Computed values

Within r²SCAN, Al5Ga3As8 [P3m1] is found to have a hole effective mass (harmonic mean over directions) of 0.248 m_e.
willemite-II silicon nitride was studied in PBEsol (remark: doubtful), where its hole effective mass (harmonic mean over directions) equals 1.314 m_e.
Na3AgO2 [R-3m] was studied in PBEsol (remark: doubtful), where its hole effective mass (harmonic mean over directions) equals 2.946 m_e.
Within PBEsol, Sn3S5Se [P3m1] (under biaxial strain of -1.5% in the (0001) plane) is found to have a hole effective mass (harmonic mean over directions) of 0.476 m_e.
TiZrHfPb3O9 [P3m1] (+2% (0001) biaxial strain, out-of-plane dimension fixed) was studied in PBEsol, where its hole effective mass (harmonic mean over directions) equals 0.765 m_e, its strain energy per atom equals 10.85 meV per atom and its average in-plane stress (tensile positive) equals 6.502 GPa.
Within PBEsol, NbTaLi2O6 [R3] (applied [1-100]–[11-20] shear of +4.5%) is found to have a hole effective mass (harmonic mean over directions) of 1.868 m_e, a strain energy per atom of 5.331 meV per atom and a shear stress of 3.634 GPa.
Sc4N3F3 [C2] was studied in LDA, where its hole effective mass (harmonic mean over directions) equals 2.296 m_e.
Within PBE, AlGaN2 [P3m1] (under biaxial strain of -3.6% in the (0001) plane) is found to have a hole effective mass (harmonic mean over directions) of 0.691 m_e, a strain energy per atom of 42.17 meV per atom and an average in-plane stress (tensile positive) of -17.60 GPa.
Within SCAN, Ru4Ge3Si [R3] (remark: doubtful: the gap is so narrow that the bands may be inverted) is found to have a hole effective mass (harmonic mean over directions) of 1.349 m_e.
Within PBE, Zr2LaKO6 [Pmma] (under biaxial strain of -1.5% in the (001) plane) (remark: doubtful) is found to have a hole effective mass (harmonic mean over directions) of 2.703 m_e.
Within PBEsol, an isolated sheet of Pt3SnS8 is found to have a hole effective mass (harmonic mean over directions) of 0.633 m_e.
CuPt-ordered GaInP2 [R3m] (under biaxial strain of +1.5% in the (0001) plane) was studied in PBEsol, where its hole effective mass (harmonic mean over directions) equals 0.142 m_e.
Within BLYP, Ti2SnPb3O9 [Cm] (-1% axial strain in the [010] direction) (remark: doubtful: the cell may not be fully relaxed) is found to have a hole effective mass (harmonic mean over directions) of 0.609 m_e.
Within PBEsol, TaBiPb2O6 [Pmm2] is found to have a hole effective mass (harmonic mean over directions) of 1.271 m_e.
Within r²SCAN, TiHfPb2Se6 [Pmm2] (remark: doubtful) is found to have a hole effective mass (harmonic mean over directions) of 0.457 m_e.
CSiO4 [I-4] was studied in PBE, where its hole effective mass (harmonic mean over directions) equals 3.760 m_e.
Within PBE, Ga2ScYN4 [P2/m] is found to have a hole effective mass (harmonic mean over directions) of 0.637 m_e.
Within PBE, SnTiMg2O6 [R3] is found to have a hole effective mass (harmonic mean over directions) of 1.752 m_e.
Within WC, Ir2LiNaO4 [P2/m] (under biaxial strain of +2.4% in the (010) plane) (remark: doubtful) is found to have a hole effective mass (harmonic mean over directions) of 2.660 m_e.
Within r²SCAN, Ga4AlAs5 [I-4] is found to have a hole effective mass (harmonic mean over directions) of 0.152 m_e, a Voigt–Reuss–Hill shear modulus of 47.07 GPa, a Young's modulus E in the Hill approximation of 116.4 GPa, a Hill-averaged Poisson ratio of 0.236 and an estimated Vickers hardness (empirical correlation) of 7.108 GPa.
GeSi2N4 [P21/m] (under biaxial strain of +0.5% in the (010) plane) was studied in GFN1-xTB (tight binding), where its hole effective mass (harmonic mean over directions) equals 2.099 m_e, its strain energy per atom equals 0.657 meV per atom and its average in-plane stress (tensile positive) equals 1.761 GPa.
Within PBE+D3(BJ), W4S5Se3 [Pm] (under biaxial strain of -1% in the (001) plane) is found to have a hole effective mass (harmonic mean over directions) of 0.756 m_e, a strain energy per atom of 3.340 meV per atom and an average in-plane stress (tensile positive) of -2.860 GPa.
Within mBJ, InGa2P3 [R3] is found to have a hole effective mass (harmonic mean over directions) of 0.343 m_e.
Within GLLB-SC, Ti2HfSiO8 [Pm] (+3% axial strain in the [010] direction) is found to have a hole effective mass (harmonic mean over directions) of 2.238 m_e.